Simulation summary

With LDA, we obtain for a Pt-for-Ni substitution in cubic CuNiCoTi [F$\bar{4}$3m] (substitution level 1/8) (remark: doubtful: it includes the strain energy of another functional's geometry) a substitution energy of -0.6 eV.

Calculations on a Mn-for-Ti substitution (site 1 of 2) in orthorhombic NbTi$_4$Zr$_2$N$_7$ [Immm] (12.5% Mn doping) with r²SCAN yield a lattice constant a of 3.092 Å, a lattice constant b of 4.386 Å, a lattice constant c of 21.69 Å, a mean distance from the doped site to its 6 nearest neighbours of 2.213 Å and a change in volume per atom of 0.643 %.

With PBEsol+DMFT, we obtain for a Mn-for-Ge substitution in cubic Fe$_3$Ge [Pm$\bar{3}$m] (substitution level 1/8) a largest lasting moment of a d shell in the paramagnet of 2.516 μB and a largest instantaneous moment of a d shell of 3.087 μB.

With HSE, we obtain for a Sn-for-Al substitution (site 1 of 3) in monoclinic Al$_5$GaAs$_4$Sb$_2$ [P2] (substitution level 1/10) a substitution energy of 1.7 eV.

With HSE, we obtain for monoclinic Al$_2$GaAu$_3$ [P2$_1$/m] a density of states within about 0.4 eV of the Fermi level of 0.230 states/eV per atom.

With MACE-MPA-0 (machine-learned potential), we obtain for the (010) surface of PtNi3 [C2/m] (7.8 Å film) a surface energy of 2.3 J/m2.

Calculations on a (010)-oriented monoclinic ZrHf$_3$C$_2$N$_2$ surface [C2/m] (4.9 Å thick) with HSE yield a computed band gap of 0.0 eV.

With r²SCAN, we obtain for Sb substituting for Ta in C15 TaV2 [Fd-3m] (1 in 8) a substitution energy of 0.2 eV.

Calculations on the (11-20) surface of Sc2AuGa3 [P3m1] (8.6 Å film) with HSE yield a density of states within about 0.2 eV of the Fermi level of 0.459 states/eV per atom.

With r²SCAN, we obtain for a neutral missing Ni atom in double perovskite NiMnBi$_2$O$_6$ [P2$_1$/c] (40-atom supercell) a net spin moment of the cell of 16 μB and a largest spin moment on one atom of 2.607 μB.

Calculations on a Cs-for-Ba substitution in monoclinic BaC$_2$ [C2/c] (12.5% Cs doping) with GGA-PBEsol (remark: doubtful: the cell isn't fully relaxed) yield a net spin moment of the cell of 0.913 μB and a largest spin moment on one atom of 0.029 μB.

With GGA-PBEsol, we obtain for a (100)-oriented orthorhombic HgS surface [Pmmn] (6.3 Å thick) an ionization energy of 5.8 eV. Experimentally, HgS (phase not stated) has an ionisation energy of 5.9 eV (photoelectric threshold).

With HSE, we obtain for a neutral missing Zr atom (site 3 of 4) in hexagonal Zr$_3$CN$_2$ [P$\bar{6}$m2] (36-atom supercell, referenced to the pure elements) (remark: doubtful: it includes the strain energy of another functional's geometry) a formation energy of 8.6 eV.

Calculations on a (110)-oriented monoclinic PbAg$_2$Br$_4$ surface [C2/m] (4.2 Å thick) with HSE03 yield a computed smallest direct gap of 2.371 eV.

Calculations on tetragonal ZnAl$_3$Mn$_4$ [I4/mmm] with SOGGA yield a net magnetic moment of 1.3 μB/atom.

Calculations on a (100)-oriented tetragonal NiIr$_2$Fe surface [I$\bar{4}$m2] (7.3 Å thick) with PBEsol+DMFT yield a largest lasting moment of a d shell in the paramagnet of 2.632 μB and a largest instantaneous moment of a d shell of 2.832 μB.